DFT results

With LAK on r²SCAN geometries, we obtain for a Zn atom (bonded to 4 O; 3.59 Å from the defect) at an O vacancy holding one H (charge -1; as H on metal; the missing O was bonded to 2 In and 1 Ga; nearest metals In at 1.6 Å, In at 2.1 Å, Ga at 2.4 Å, Zn at 3.6 Å and In at 3.9 Å) in amorphous In-Ga-Zn oxide (In:Ga:Zn = 10:1:1) (remark: such values missed their lab check; a learned potential made the glass; it may ionize in a larger cell; metals trap two of the electrons, and in HSE06 such forms are almost never as stable as charge +1) a C_Q (e²qQ/h) of ⁶⁷Zn of -26.5 MHz. With r2SCAN meta-GGA, we obtain for a Zn atom (bonded to 4 O; 3.28 Å from the defect) at an O vacancy holding two H (charge +2; as one H on metal and a hydroxyl; the missing O was bonded to 1 Ga and 3 Zn; nearest metals Ga at 1.7 Å, Zn at 2.3 Å, Zn at 2.8 Å, Zn at 3.0 Å and Zn at 3.4 Å) in amorphous GaZnO_x (Ga/Zn = 1/2) (remark: such values missed their lab check; a learned potential made the glass) a C_Q (e²qQ/h) of ⁶⁷Zn of 20.5 MHz and an EFG tensor asymmetry of 0.61. With r2SCAN meta-GGA, we obtain for a Zn atom (bonded to 4 O; to 5 O without the defect; 2.57 Å from the defect) at an O vacancy with one H 3.0 Å away (charge -1; as H on metal; the missing O was bonded to 2 Ga and 1 Zn; the metals nearest to the vacant site are Zn at 1.8 Å, In at 2.0 Å, In at 2.5 Å, Ga at 3.3 Å and Ga at 3.5 Å) in a-In–Ga–Zn–O with cation ratio In:Ga:Zn = 2:3:1 (remark: such values missed their lab check; a learned potential made the glass; metals trap two of the electrons, and in HSE06 such forms are almost never as stable as charge +1; includes a lasting rearrangement of the glass) a C_Q (e²qQ/h) of ⁶⁷Zn of 11.0 MHz and an EFG tensor asymmetry of 0.29. Calculations on a Zn atom (bonded to 4 O at 2.00 to 2.03 Å) in amorphous GaZnO_x (Ga/Zn = 5/1) (defect-free, quenched sample 8) with HSE06 on r²SCAN geometries (remark: such values missed their lab check; a learned potential made the glass) yield a C_Q (e²qQ/h) of ⁶⁷Zn of 22.8 MHz. Calculations on a Zn atom (bonded to 4 O; 3.67 Å from the defect) at an O vacancy holding one H (charge -1; as H on metal; the missing O was bonded to 1 In, 1 Ga and 1 Zn; nearest metals Zn at 2.2 Å, Ga at 2.2 Å, In at 2.5 Å, Ga at 2.8 Å and Zn at 3.1 Å) in a-In–Ga–Zn–O with cation ratio In:Ga:Zn = 1:4:1 with HSE06 on r²SCAN geometries (remark: such values missed their lab check; a learned potential made the glass; it may ionize in a larger cell; metals trap two of the electrons, and in HSE06 such forms are almost never as stable as charge +1) yield a C_Q (e²qQ/h) of ⁶⁷Zn of 24.4 MHz. With LAK on r²SCAN geometries, we obtain for a Zn atom (bonded to 4 O; 3.12 Å from the defect) at interstitial H (charge +1; as a hydroxyl; nearest metals Ga at 2.4 Å, Zn at 2.5 Å, In at 2.6 Å, In at 3.1 Å and Zn at 3.1 Å) in amorphous InGaZnO4 quenched at 3 K/ps (remark: such values missed their lab check; a learned potential made the glass) a C_Q (e²qQ/h) of ⁶⁷Zn of 26.5 MHz. With HSE06 on r²SCAN geometries, we obtain for a Zn atom (bonded to 4 O; 3.19 Å from the defect) at an O vacancy (charge +2; the missing O was bonded to 1 Ga and 3 Zn; nearest metals Zn at 1.8 Å, Zn at 2.1 Å, Zn at 2.3 Å, Ga at 2.5 Å and Zn at 3.2 Å) in amorphous Ga-Zn oxide (Ga:Zn = 1:5) (remark: such values missed their lab check; a learned potential made the glass) a C_Q (e²qQ/h) of ⁶⁷Zn of 36.0 MHz. Calculations on a Zn atom (bonded to 4 O at 1.95 to 2.13 Å) in amorphous GaZnO_x (Ga/Zn = 1/1) (defect-free, quenched sample 6) with HSE06 on r²SCAN geometries (remark: such values missed their lab check; a learned potential made the glass) yield a C_Q (e²qQ/h) of ⁶⁷Zn of 19.0 MHz. With HSE06 on r²SCAN geometries, we obtain for a Zn atom (bonded to 4 O; 2.52 Å from the defect) at interstitial H (charge -1; as H on metal; nearest metals In at 1.9 Å, In at 2.0 Å, Zn at 2.5 Å, Zn at 2.8 Å and In at 3.0 Å) in amorphous In-Zn oxide (In:Zn = 2:1) (remark: such values missed their lab check; a learned potential made the glass; usually not the lowest form at this charge; the sign means little, as η is near 1) a C_Q (e²qQ/h) of ⁶⁷Zn of -18.2 MHz. Calculations on a Zn atom (bonded to 3 O at 1.84 to 1.93 Å) in amorphous In-Ga-Zn oxide (In:Ga:Zn = 1:3:6) (defect-free, quenched sample 8) with HSE06 on r²SCAN geometries (remark: such values missed their lab check; a learned potential made the glass) yield a C_Q (e²qQ/h) of ⁶⁷Zn of 53.1 MHz. With r2SCAN meta-GGA, we obtain for a Zn atom (bonded to 4 O; 3.10 Å from the defect) at interstitial H (charge -1; as a hydroxyl; nearest metals Zn at 2.5 Å, Zn at 2.5 Å, Zn at 2.5 Å, Zn at 2.6 Å and Zn at 3.1 Å) in amorphous In-Zn oxide (In:Zn = 1:5) (remark: such values missed their lab check; a learned potential made the glass; it may ionize in a larger cell; metals trap two of the electrons, and in HSE06 such forms are almost never as stable as charge +1) a C_Q (e²qQ/h) of ⁶⁷Zn of 15.1 MHz and an EFG tensor asymmetry of 0.67. Calculations on a Zn atom (neighbours O at 1.90, 1.91 and 1.93 Å; nearest metal Zn at 2.97 Å; 2.21 Å from the defect) at an O vacancy (charge +2; the missing O was bonded to 3 In and 1 Zn; nearest metals In at 2.2 Å, Zn at 2.2 Å, In at 2.5 Å, In at 2.5 Å and Zn at 3.2 Å) in amorphous InZnO_x (In/Zn = 1/2) with LAK on r²SCAN geometries (remark: such values missed their lab check; a learned potential made the glass; includes a lasting rearrangement of the glass) yield a C_Q (e²qQ/h) of ⁶⁷Zn of 49.4 MHz and an EFG tensor asymmetry of 0.22. With r2SCAN meta-GGA, we obtain for a Zn atom (bonded to 4 O; 3.32 Å from the defect) at an O vacancy holding one H (charge -1; as H on metal; the missing O was bonded to 1 In and 2 Zn; nearest metals Zn at 1.6 Å, Zn at 1.8 Å, In at 1.8 Å, In at 2.8 Å and Zn at 2.8 Å) in a-In–Ga–Zn–O with cation ratio In:Ga:Zn = 1:1:4 (remark: such values missed their lab check; a learned potential made the glass; metals trap two of the electrons, and in HSE06 such forms are almost never as stable as charge +1) a C_Q (e²qQ/h) of ⁶⁷Zn of 12.5 MHz and an EFG tensor asymmetry of 0.52. Calculations on a Zn atom (bonded to 5 O at 1.99 to 2.14 Å) in a-In–Ga–Zn–O with cation ratio In:Ga:Zn = 1:2:1 (defect-free, quenched sample 5) with r2SCAN meta-GGA (remark: such values missed their lab check; a learned potential made the glass) yield a C_Q (e²qQ/h) of ⁶⁷Zn of 18.7 MHz and an EFG tensor asymmetry of 0.43. With HSE06 on r²SCAN geometries, we obtain for a Zn atom (bonded to 5 O; 3.60 Å from the defect) at an O vacancy with one H 3.9 Å away (charge -1; as H on metal; the missing O was bonded to 2 Ga and 1 Zn; the metals nearest to the vacant site are Zn at 1.2 Å, Ga at 1.8 Å, Ga at 2.2 Å, Zn at 3.1 Å and Zn at 3.6 Å) in a-In–Ga–Zn–O with cation ratio In:Ga:Zn = 1:3:2 (remark: such values missed their lab check; a learned potential made the glass; metals trap two of the electrons, and in HSE06 such forms are almost never as stable as charge +1; includes a lasting rearrangement of the glass; the sign means little, as η is near 1) a C_Q (e²qQ/h) of ⁶⁷Zn of -14.0 MHz. Calculations on a Zn atom (bonded to 4 O; 3.51 Å from the defect) at an O vacancy with one H 2.5 Å away (charge -1; as H on metal; the missing O was bonded to 2 In, 1 Ga and 1 Zn; the metals nearest to the vacant site are In at 1.8 Å, In at 1.9 Å, In at 2.7 Å, In at 3.3 Å and Ga at 3.6 Å) in a-In–Ga–Zn–O with cation ratio In:Ga:Zn = 5:1:3 with LAK on r²SCAN geometries (remark: such values missed their lab check; a learned potential made the glass; it may ionize in a larger cell; metals trap two of the electrons, and in HSE06 such forms are almost never as stable as charge +1) yield a C_Q (e²qQ/h) of ⁶⁷Zn of 11.9 MHz. With HSE06 on r²SCAN geometries, we obtain for a Zn atom (bonded to 4 O at 1.93 to 2.04 Å) in amorphous In-Zn oxide (In:Zn = 1:3) (defect-free, quenched sample 7) (remark: such values missed their lab check; a learned potential made the glass) a C_Q (e²qQ/h) of ⁶⁷Zn of 17.2 MHz. With HSE06 on r²SCAN geometries, we obtain for a Zn atom (bonded to 4 O; 2.46 Å from the defect) at interstitial H (charge -1; as H on metal; nearest metals Zn at 1.6 Å, In at 1.9 Å, Zn at 2.4 Å, Zn at 2.5 Å and Ga at 2.9 Å) in a-In–Ga–Zn–O with cation ratio In:Ga:Zn = 2:1:3 (remark: such values missed their lab check; a learned potential made the glass; usually not the lowest form at this charge) a C_Q (e²qQ/h) of ⁶⁷Zn of 14.2 MHz. With LAK on r²SCAN geometries, we obtain for a Zn atom (bonded to 5 O; 2.07 Å from the defect) at an O vacancy with one H 3.6 Å away (charge -1; as H on metal; the missing O was bonded to 2 Ga and 1 Zn; the metals nearest to the vacant site are Ga at 1.5 Å, Ga at 1.6 Å, Zn at 2.1 Å, Ga at 3.2 Å and Ga at 3.2 Å) in amorphous GaZnO_x (Ga/Zn = 2/1) (remark: such values missed their lab check; a learned potential made the glass; metals trap two of the electrons; includes a lasting rearrangement of the glass) a C_Q (e²qQ/h) of ⁶⁷Zn of -11.4 MHz. With r2SCAN meta-GGA, we obtain for a Zn atom (bonded to 4 O at 1.93 to 2.03 Å) in a-In–Ga–Zn–O with cation ratio In:Ga:Zn = 5:1:6 (defect-free, quenched sample 7) (remark: such values missed their lab check; a learned potential made the glass) a C_Q (e²qQ/h) of ⁶⁷Zn of 22.3 MHz and an EFG tensor asymmetry of 0.77. Calculations on a Zn atom (bonded to 4 O; 3.56 Å from the defect) at an O vacancy holding two H (charge 0; as two H on metals; the missing O was bonded to 2 In and 1 Zn; nearest metals Zn at 1.9 Å, In at 2.2 Å, In at 2.4 Å, Zn at 3.2 Å and In at 3.4 Å) in amorphous InZnO_x (In/Zn = 5/1) with HSE06 on r²SCAN geometries (remark: such values missed their lab check; a learned potential made the glass; the structure isn't a minimum in HSE06) yield a C_Q (e²qQ/h) of ⁶⁷Zn of -15.7 MHz. Calculations on a Zn atom (bonded to 4 O; 3.79 Å from the defect) at an O vacancy (charge +2; the missing O was bonded to 4 Zn; nearest metals Zn at 2.2 Å, Zn at 2.5 Å, Zn at 2.6 Å, Ga at 3.3 Å and Ga at 3.6 Å) in a-In–Ga–Zn–O with cation ratio In:Ga:Zn = 1:1:2 with LAK on r²SCAN geometries (remark: such values missed their lab check; a learned potential made the glass) yield a C_Q (e²qQ/h) of ⁶⁷Zn of 21.9 MHz. Calculations on a Zn atom (bonded to 4 O at 1.94 to 2.11 Å) in a-In–Ga–Zn–O with cation ratio In:Ga:Zn = 2:1:1 (defect-free, quenched sample 8) with HSE06 on r²SCAN geometries (remark: such values missed their lab check; a learned potential made the glass) yield a C_Q (e²qQ/h) of ⁶⁷Zn of 21.9 MHz. With LAK on r²SCAN geometries, we obtain for a Zn atom (with a share of the trapped electrons; neighbours O at 1.94, 2.00 and 2.19 Å; nearest metal Ga at 2.53 Å; 1.48 Å from the defect) at an O vacancy (charge 0; the missing O was bonded to 1 In, 1 Ga and 1 Zn; nearest metals Zn at 1.5 Å, Ga at 1.7 Å, In at 2.5 Å, In at 3.1 Å and Ga at 3.4 Å) in a-In–Ga–Zn–O with cation ratio In:Ga:Zn = 3:2:1 (remark: such values missed their lab check; a learned potential made the glass) a C_Q (e²qQ/h) of ⁶⁷Zn of 25.0 MHz and an EFG tensor asymmetry of 0.76.